First-principles data

With rev-vdW-DF2, we obtain for imidazole adsorbed on TiN(111), with a full layer of O in the places of the next N (coverage 1.08 per nm², intact) (remark: an idealized termination; a bond of the surface opens) a shortest N(adsorbate)-Ti(surface) bond length of 2.10 Å.